DFT results

Crystal  Symmetry  Case  measured  Theory  Result
ScAg2GaS4  I-4  -  -  PBEsol  wavenumber of the lowest-lying optical phonon at the Brillouin zone centre (negative if imaginary) 31.77 cm-1; direction-averaged optical dielectric constant 7.184; zero-frequency electronic refractive index (directional average) 2.680
TaMo2  Cmcm  -  -  HISS  wavenumber of the lowest-lying optical phonon at the Brillouin zone centre (negative if imaginary) 124.9 cm-1
A15 Cr3Ge  -  -4.5% biaxial strain parallel to (111)  -  HSE06  wavenumber of the lowest-lying optical phonon at the Brillouin zone centre (negative if imaginary) 167.7 cm-1
magnesium silicide (Mg2Si)  Fm-3m, no. 225  -  thermal conductivity 7.91 W/(m K)  PBEsol  wavenumber of the lowest-lying optical phonon at the Brillouin zone centre (negative if imaginary) 260.8 cm-1; mean κ_lat (T = 300 K) 11.02 W/(m K); directionally averaged lattice thermal conductivity at 300 K without isotope scattering 11.72 W/(m K)
Mg2Y2LuIn  P-3m1  +0.75% biaxial strain in the (0001) plane  -  HSE06  wavenumber of the lowest-lying optical phonon at the Brillouin zone centre (negative if imaginary) 77.42 cm-1
HfMoGe  Pnma, no. 62  +3% biaxial strain parallel to (100)  -  SevenNet-l3i5 (machine-learned potential)  wavenumber of the lowest-lying optical phonon at the Brillouin zone centre (negative if imaginary) 69.29 cm-1
MgZr2Rh  P4mm  at 6 GPa  -  PBEsol  wavenumber of the lowest-lying optical phonon at the Brillouin zone centre (negative if imaginary) 136.9 cm-1
C54 TiSi2  Fddd  -  -  PBEsol  wavenumber of the lowest-lying optical phonon at the Brillouin zone centre (negative if imaginary) 189.8 cm-1
FeRh2In  P4/mmm, no. 123  pressure: 12 GPa  -  SevenNet-l3i5 (machine-learned potential)  wavenumber of the lowest-lying optical phonon at the Brillouin zone centre (negative if imaginary) 100.8 cm-1
Ba2Ta2O7  Imma, no. 74  [001], [010] shear strain component = +3.6%  -  r2SCAN  wavenumber of the lowest-lying optical phonon at the Brillouin zone centre (negative if imaginary) -82.33 cm-1; direction-averaged optical dielectric constant 4.544; zero-frequency electronic refractive index (directional average) 2.132
Cu2CdPbSe2Te2  Fmm2, no. 42  pressure: 2 GPa  -  r2SCAN  wavenumber of the lowest-lying optical phonon at the Brillouin zone centre (negative if imaginary) 40.01 cm-1
ScIr3  Pm-3m  on the lattice of TiIr3  -  PET-OMAD-S (machine-learned potential)  wavenumber of the lowest-lying optical phonon at the Brillouin zone centre (negative if imaginary) 138.9 cm-1
MnFe2Co3  P4/mmm  -  -  PBEsol  wavenumber of the lowest-lying optical phonon at the Brillouin zone centre (negative if imaginary) 154.9 cm-1
Al6P4AsSb  P3m1  -  -  PET-OMAD-S (machine-learned potential)  wavenumber of the lowest-lying optical phonon at the Brillouin zone centre (negative if imaginary) 34.68 cm-1; mean κ_lat (T = 300 K) 19.04 W/(m K); lattice thermal conductivity κ⊥ (normal to c) at 300 K 24.82 W/(m K); phonon thermal conductivity along the c-axis at 300 K 7.480 W/(m K); directionally averaged lattice thermal conductivity at 300 K without isotope scattering 19.10 W/(m K)
MgMoSe4  P2/c  -  -  PET-OMat-S (machine-learned potential)  wavenumber of the lowest-lying optical phonon at the Brillouin zone centre (negative if imaginary) 31.43 cm-1
Cu2ZnSiS2Se2  Fmm2, no. 42  pressure: 4 GPa  -  r2SCAN  wavenumber of the lowest-lying optical phonon at the Brillouin zone centre (negative if imaginary) 68.05 cm-1
ordered Mg0.8Zn0.2S  I-4m2, no. 119  -  -  PET-OMat-S (machine-learned potential)  wavenumber of the lowest-lying optical phonon at the Brillouin zone centre (negative if imaginary) 66.30 cm-1; mean κ_lat (T = 300 K) 14.31 W/(m K); lattice thermal conductivity κ⊥ (normal to c) at 300 K 17.18 W/(m K); directionally averaged lattice thermal conductivity at 300 K without isotope scattering 14.88 W/(m K)
RbYSeTe  R3m, no. 160  -  -  LDA  wavenumber of the lowest-lying optical phonon at the Brillouin zone centre (negative if imaginary) 79.02 cm-1
Ru4Zn2SnGe  P4/mmm, no. 123  -  -  SevenNet-l3i5 (machine-learned potential)  wavenumber of the lowest-lying optical phonon at the Brillouin zone centre (negative if imaginary) 72.73 cm-1
Ca3Hg2P4  C2/m, no. 12  keeping the Ca3Zn2P4 lattice  -  SevenNet-0 (machine-learned potential)  wavenumber of the lowest-lying optical phonon at the Brillouin zone centre (negative if imaginary) 48.92 cm-1
Mg5PdIn  P4/mmm, no. 123  -  -  SG4  wavenumber of the lowest-lying optical phonon at the Brillouin zone centre (negative if imaginary) 97.27 cm-1
KAuTe  F-43m, no. 216  -  -  PET-MAD-S 1.6 (machine-learned potential)  wavenumber of the lowest-lying optical phonon at the Brillouin zone centre (negative if imaginary) -27.81 cm-1
CdSiAs2  P-4m2  -  -  LDA  wavenumber of the lowest-lying optical phonon at the Brillouin zone centre (negative if imaginary) 49.20 cm-1
Cd5SSeTe3  R3m, no. 160  -  -  r2SCAN  wavenumber of the lowest-lying optical phonon at the Brillouin zone centre (negative if imaginary) 21.21 cm-1